[r2SCAN+rVV10] CsTlThTe3 [P21/m]: Cs 5p orbital occupancy per atom = 6.0, band center ε_5p − E_VBM of occupied Cs states = -8.91 eV, Tl 6s orbital occupancy per atom = 1.8, band center ε_6s − E_VBM of occupied Tl states = -4.84 eV, Tl 6p orbital occupancy per atom = 1.4, Th 6d orbital occupancy per atom = 2.4
[DFT (r2SCAN)] La2RuGa6 [Fm-3m]: calculated band gap = 0.00 eV
[r2SCAN shifted to the HSE06 gap] Gd3InO6 [Cmc21]: n (E ∥ a, λ = 589 nm) = 2.02, n (E ∥ b, λ = 589 nm) = 2.04, n (E ∥ c, λ = 589 nm) = 2.10
[DFT (r2SCAN)] ScHf5 [Cm]: R(450 nm) = 55 %, R(550 nm) = 57 %, R(633 nm) = 50 %, R(650 nm) = 49 %
[DFT (r2SCAN)] YZr2Al [Cmcm]: optical dielectric constant (real part, 633 nm) = -3.7, imaginary part of the relative permittivity at 633 nm = 14
[DFT (r2SCAN)] Y3Hf3CoTe2 [P-62m]: ε_2^inter(0.5 eV) = 32, ε_2^inter(0.75 eV) = 26, ε_2^inter(1 eV) = 30, ε_2^inter(1.25 eV) = 29, ε_2^inter(1.5 eV) = 18, ε_2^inter(2 eV) = 15
[hybrid DFT (HSE06)] RbLi2(NH2)3 [Cmcm]: calculated band gap = 3.51 eV
[DFT (r2SCAN)] ZrNiB4 [Pbam]: wavelength of the dip in reflectivity = 450 nm, dip reflectivity R_dip = 39 %
[DFT (r2SCAN)] ThZr2F12 [C2/m]: V_zz(Th) = 11.0 ×10²¹ V/m², η_Q(Th) = 0.70, magnitude of e²qQ/h at the Th site = 824 MHz, highest NQR transition frequency for Th = 229 MHz
[DFT (r2SCAN)] Nb2MnGa3 [R-3m]: shear modulus μ = 102 GPa, E-modulus = 250 GPa, Poisson's ratio = 0.23, density = 8.18 g/cc, bulk modulus B = 155 GPa, universal anisotropy index (5G_V/G_R + K_V/K_R − 6) = 0.03
[DFT (r2SCAN)] Ru2IrGa4 [I4/mmm]: first-neighbor distance r(Ir–Ga) = 2.57 Å, first-neighbor distance r(Ru–Ga) = 2.57 Å
[DFT (r2SCAN)] Ti2MnRh3 [Cmmm]: Ti 3d orbital occupancy per atom = 2.7, occupied Ti 3d band centre relative to E_F = -3.00 eV, Mn 3d orbital occupancy per atom = 5.5, occupied Mn 3d band centre relative to E_F = -3.28 eV, Rh 4d orbital occupancy per atom = 8.4, occupied Rh 4d band centre relative to E_F = -3.42 eV